Calculated properties

| formula | symmetry | functional | result |
|---|---|---|---|
| LaRhPd4 | Cmmm | r2SCAN | bare intraband plasma frequency ħω_p 4.64 eV; unscreened plasma energy (minimum over polarisation directions) 3.69 eV; lowest plasmon energy 7.96 eV; plasmonic figure of merit −ε′/ε″ at 633 nm 0.24; percentage of solar radiation absorbed by an opaque slab 37 %; VLT (10 nm film) 22 % |
| SrLaY2Ru | P4/mmm | r2SCAN | bare intraband plasma frequency ħω_p 2.57 eV; unscreened plasma energy (minimum over polarisation directions) 2.34 eV; lowest plasmon energy 10.46 eV; plasmonic figure of merit −ε′/ε″ at 633 nm 0.06; percentage of solar radiation absorbed by an opaque slab 45 %; VLT (10 nm film) 30 % |
| La2Sc2CSb2 | I4/mmm | r2SCAN | bare intraband plasma frequency ħω_p 2.55 eV; unscreened plasma energy (minimum over polarisation directions) 2.21 eV; lowest plasmon energy 14.35 eV; percentage of solar radiation absorbed by an opaque slab 60 %; VLT (10 nm film) 41 %; bandwidth of hyperbolic dispersion 0.00 eV |
| Fe2RuGa | P4/mmm | r2SCAN | bare intraband plasma frequency ħω_p 4.69 eV; unscreened plasma energy (minimum over polarisation directions) 4.07 eV; lowest plasmon energy 18.42 eV; plasmonic figure of merit −ε′/ε″ at 633 nm 0.15; percentage of solar radiation absorbed by an opaque slab 38 %; VLT (10 nm film) 20 % |
| Sr2AgAu6Ga | C2/m | r2SCAN | bare intraband plasma frequency ħω_p 4.18 eV; unscreened plasma energy (minimum over polarisation directions) 3.28 eV; plasmonic figure of merit −ε′/ε″ at 633 nm 0.50; percentage of solar radiation absorbed by an opaque slab 36 %; VLT (10 nm film) 30 %; bandwidth of hyperbolic dispersion 0.00 eV |
| Rh2Zn | C2/m | r2SCAN | bare intraband plasma frequency ħω_p 4.22 eV; unscreened plasma energy (minimum over polarisation directions) 2.77 eV; lowest plasmon energy 22.50 eV; plasmonic figure of merit −ε′/ε″ at 633 nm 0.35; percentage of solar radiation absorbed by an opaque slab 31 %; VLT (10 nm film) 14 % |
| PdPt9Zn2 | P4/mmm | r2SCAN | bare intraband plasma frequency ħω_p 4.71 eV; unscreened plasma energy (minimum over polarisation directions) 4.36 eV; plasmonic figure of merit −ε′/ε″ at 633 nm 0.84; percentage of solar radiation absorbed by an opaque slab 26 %; VLT (10 nm film) 20 %; bandwidth of hyperbolic dispersion 0.00 eV |
| Ca2NiPt3Sb4 | P-4m2 | r2SCAN | bare intraband plasma frequency ħω_p 4.06 eV; unscreened plasma energy (minimum over polarisation directions) 3.53 eV; lowest plasmon energy 14.57 eV; plasmonic figure of merit −ε′/ε″ at 633 nm 0.31; percentage of solar radiation absorbed by an opaque slab 43 %; VLT (10 nm film) 43 % |
| Pd3Cu3Zn2 | Pmmm | r2SCAN | bare intraband plasma frequency ħω_p 6.30 eV; unscreened plasma energy (minimum over polarisation directions) 5.41 eV; plasmonic figure of merit −ε′/ε″ at 633 nm 0.51; percentage of solar radiation absorbed by an opaque slab 32 %; VLT (10 nm film) 26 %; bandwidth of hyperbolic dispersion 0.00 eV |
| Ca2Ag3Ga2 | C2/m | r2SCAN | bare intraband plasma frequency ħω_p 4.17 eV; unscreened plasma energy (minimum over polarisation directions) 2.75 eV; lowest plasmon energy 11.39 eV; plasmonic figure of merit −ε′/ε″ at 633 nm 0.88; percentage of solar radiation absorbed by an opaque slab 32 %; VLT (10 nm film) 33 % |
| Sc3Pd4Sn | P4/mmm | r2SCAN | bare intraband plasma frequency ħω_p 4.57 eV; unscreened plasma energy (minimum over polarisation directions) 3.98 eV; lowest plasmon energy 11.86 eV; plasmonic figure of merit −ε′/ε″ at 633 nm 0.42; percentage of solar radiation absorbed by an opaque slab 43 %; VLT (10 nm film) 46 % |
| ScRu2Ga | P4/mmm | r2SCAN | bare intraband plasma frequency ħω_p 5.71 eV; unscreened plasma energy (minimum over polarisation directions) 5.63 eV; lowest plasmon energy 16.13 eV; plasmonic figure of merit −ε′/ε″ at 633 nm 0.10; percentage of solar radiation absorbed by an opaque slab 43 %; VLT (10 nm film) 44 % |
| La2IrPd3Sn4 | P-4m2 | r2SCAN | bare intraband plasma frequency ħω_p 4.07 eV; unscreened plasma energy (minimum over polarisation directions) 2.85 eV; lowest plasmon energy 12.52 eV; plasmonic figure of merit −ε′/ε″ at 633 nm 0.29; percentage of solar radiation absorbed by an opaque slab 42 %; VLT (10 nm film) 38 % |
| TmCo6Ge6 | P6/mmm | r2SCAN | bare intraband plasma frequency ħω_p 2.27 eV; lowest plasmon energy 19.27 eV; percentage of solar radiation absorbed by an opaque slab 47 %; VLT (10 nm film) 27 %; ⟨ε2^inter⟩ (800–2500 nm) 43 |
| Y3Pt4In4 | Immm | r2SCAN | bare intraband plasma frequency ħω_p 3.83 eV; unscreened plasma energy (minimum over polarisation directions) 2.98 eV; lowest plasmon energy 12.68 eV; plasmonic figure of merit −ε′/ε″ at 633 nm 0.28; percentage of solar radiation absorbed by an opaque slab 39 %; VLT (10 nm film) 29 % |
| BaPdZn | P-6m2 | r2SCAN | bare intraband plasma frequency ħω_p 4.00 eV; unscreened plasma energy (minimum over polarisation directions) 3.28 eV; lowest plasmon energy 6.20 eV; plasmonic figure of merit −ε′/ε″ at 633 nm 0.39; percentage of solar radiation absorbed by an opaque slab 45 %; VLT (10 nm film) 37 % |
| Sr2Zn2In | C2/c | r2SCAN | bare intraband plasma frequency ħω_p 2.73 eV; unscreened plasma energy (minimum over polarisation directions) 2.48 eV; lowest plasmon energy 10.39 eV; plasmonic figure of merit −ε′/ε″ at 633 nm 0.85; percentage of solar radiation absorbed by an opaque slab 36 %; VLT (10 nm film) 35 % |
| ScPd4Ag | C2/m | r2SCAN | bare intraband plasma frequency ħω_p 4.44 eV; unscreened plasma energy (minimum over polarisation directions) 3.49 eV; lowest plasmon energy 8.70 eV; percentage of solar radiation absorbed by an opaque slab 42 %; VLT (10 nm film) 18 %; bandwidth of hyperbolic dispersion 0.00 eV |
| Cu2Hg2SF6 | Fd-3m | r2SCAN | bare intraband plasma frequency ħω_p 1.20 eV; lowest plasmon energy 1.05 eV; above-plasmon transparency window width 2.84 eV; percentage of solar radiation absorbed by an opaque slab 82 %; VLT (10 nm film) 93 %; ⟨ε2^inter⟩ (800–2500 nm) 0.96 |
| TaPd6Te | P4/mmm | r2SCAN | bare intraband plasma frequency ħω_p 3.90 eV; unscreened plasma energy (minimum over polarisation directions) 3.73 eV; lowest plasmon energy 12.10 eV; percentage of solar radiation absorbed by an opaque slab 44 %; VLT (10 nm film) 16 %; bandwidth of hyperbolic dispersion 0.00 eV |
| Zr3Ta2Ge3 | P6_3/mcm | r2SCAN | bare intraband plasma frequency ħω_p 2.75 eV; unscreened plasma energy (minimum over polarisation directions) 2.02 eV; lowest plasmon energy 18.96 eV; percentage of solar radiation absorbed by an opaque slab 46 %; VLT (10 nm film) 21 %; bandwidth of hyperbolic dispersion 0.00 eV |
| LaTa2N4 | Cmcm | r2SCAN | bare intraband plasma frequency ħω_p 2.88 eV; unscreened plasma energy (minimum over polarisation directions) 1.34 eV; lowest plasmon energy 14.65 eV; onset of interband transitions 0.45 eV; percentage of solar radiation absorbed by an opaque slab 64 %; VLT (10 nm film) 51 % |
| Ta3Sn | P4/mmm | r2SCAN | bare intraband plasma frequency ħω_p 4.04 eV; unscreened plasma energy (minimum over polarisation directions) 3.76 eV; lowest plasmon energy 19.77 eV; percentage of solar radiation absorbed by an opaque slab 43 %; VLT (10 nm film) 19 %; bandwidth of hyperbolic dispersion 0.00 eV |
| Cu2BSe3 | Cmc21 | r2SCAN | bare intraband plasma frequency ħω_p 2.52 eV; unscreened plasma energy (minimum over polarisation directions) 2.05 eV; lowest plasmon energy 18.97 eV; percentage of solar radiation absorbed by an opaque slab 66 %; VLT (10 nm film) 86 %; bandwidth of hyperbolic dispersion 0.00 eV |
| Cs2CaInSb2 | Ibam | r²SCAN+rVV10 | bare intraband plasma frequency ħω_p 1.87 eV; unscreened plasma energy (minimum over polarisation directions) 0.43 eV; lowest plasmon energy 0.76 eV; onset of interband transitions 0.88 eV; above-plasmon transparency window width 0.12 eV; percentage of solar radiation absorbed by an opaque slab 68 % |
| NiPd3Zn12 | P4/mmm | r2SCAN | bare intraband plasma frequency ħω_p 8.29 eV; unscreened plasma energy (minimum over polarisation directions) 8.01 eV; lowest plasmon energy 13.69 eV; plasmonic figure of merit −ε′/ε″ at 633 nm 0.61; percentage of solar radiation absorbed by an opaque slab 24 %; VLT (10 nm film) 34 % |
| Li4MnBr6F | F-43m | r²SCAN+U+rVV10 | bare intraband plasma frequency ħω_p 0.93 eV; lowest plasmon energy 1.36 eV; above-plasmon transparency window width 2.94 eV; percentage of solar radiation absorbed by an opaque slab 88 %; VLT (10 nm film) 95 %; ⟨ε2^inter⟩ (800–2500 nm) 2.8 |
| LaMgNi2 | P6_3/mmc | r2SCAN | bare intraband plasma frequency ħω_p 3.35 eV; unscreened plasma energy (minimum over polarisation directions) 2.96 eV; lowest plasmon energy 11.29 eV; plasmonic figure of merit −ε′/ε″ at 633 nm 0.16; percentage of solar radiation absorbed by an opaque slab 41 %; VLT (10 nm film) 26 % |
| MgAg3ZnAl | Cmcm | r2SCAN | bare intraband plasma frequency ħω_p 7.68 eV; unscreened plasma energy (minimum over polarisation directions) 7.54 eV; lowest plasmon energy 9.87 eV; plasmonic figure of merit −ε′/ε″ at 633 nm 0.87; percentage of solar radiation absorbed by an opaque slab 24 %; VLT (10 nm film) 22 % |
| LaMgCu2Ga2 | P-3m1 | r2SCAN | bare intraband plasma frequency ħω_p 4.79 eV; unscreened plasma energy (minimum over polarisation directions) 3.69 eV; lowest plasmon energy 13.14 eV; plasmonic figure of merit −ε′/ε″ at 633 nm 0.13; percentage of solar radiation absorbed by an opaque slab 40 %; VLT (10 nm film) 30 % |
| La2RhPd | Amm2 | r2SCAN | bare intraband plasma frequency ħω_p 4.40 eV; unscreened plasma energy (minimum over polarisation directions) 3.95 eV; lowest plasmon energy 10.41 eV; percentage of solar radiation absorbed by an opaque slab 45 %; VLT (10 nm film) 22 %; bandwidth of hyperbolic dispersion 0.00 eV |
| Ta2NbW | P4/mmm | r2SCAN | bare intraband plasma frequency ħω_p 8.36 eV; unscreened plasma energy (minimum over polarisation directions) 8.28 eV; lowest plasmon energy 23.05 eV; plasmonic figure of merit −ε′/ε″ at 633 nm 0.13; percentage of solar radiation absorbed by an opaque slab 34 %; VLT (10 nm film) 29 % |